4H-SiC, carbon self-interstitial, 4H polytype, charge 0, spin 1, about Cs symmetry, nucleus: C with 1 C at 1.36 Å and 2 Si at 1.78 Å, part of the defect, 1.36 Å from the atom with the most spin
functional: hybrid DFT (HSE06)
carbon-13 contact hyperfine coupling: 12.0 MHz
dipolar ¹³C hyperfine coupling constant T (A∥ = a$_{iso}$ + 2T): 24.3 MHz
Voronoi atomic spin population ρ: 0.649 electrons
site-projected net spin of s character (PAW sphere): 0.014 electrons
site-projected net spin of p character (PAW sphere): 0.325 electrons

amorphous InGaZnO$_{4}$, Zn atom (neighbours O at 1.91, 2.03, 2.03 and 2.10 Å; H at 1.78 Å; nearest metal Zn at 2.93 Å; 1.78 Å from the defect) at interstitial H (charge 0; as H on metal; nearest metals Zn at 1.8 Å, Zn at 2.7 Å, Ga at 3.0 Å, Ga at 3.3 Å and Ga at 3.3 Å)
functional: HSE06 on r²SCAN geometries
remark: a learned potential made the glass; the isotropic part lacks core polarization; this form is never the stable one in HSE06
Fermi contact term a$_{iso}$ for ⁶⁷Zn: -25.1 MHz
principal ⁶⁷Zn hyperfine coupling constant of smallest magnitude: -5.1 MHz
⁶⁷Zn hyperfine tensor eigenvalue of second-largest magnitude: -31.7 MHz
largest-magnitude ⁶⁷Zn A-tensor principal component: -38.4 MHz

aqueous reaction H2O + H4O7Si4 (SMILES O[Si]12O[SiH]3O[SiH](O[SiH](O3)O1)O2) → H6O8Si4 (SMILES O[SiH]1O[SiH]2O[SiH](O1)O[Si](O)(O)O2), 1 M undissociated species in pure water, implicit solvent only
functional: ωB97M-V/SMD//B3LYP-D4
remark: checked against only a few measurements
change in Gibbs energy on reaction at 25 °C: -45.3 kJ/mol
electronic reaction energy: -74.3 kJ/mol

Ru(0001) (clean surface), reaction PhNMe2 → C8H10N* + H* (by C-H scission; PhNMe2 = N,N-dimethylaniline), supercell area of 1.01 nm²
functional: r²SCAN+rVV10
remark: this method missed its lab check on barriers
activation energy from the adsorbed state: 0.75 eV
apparent barrier (transition state vs. separated reactants): -2.87 eV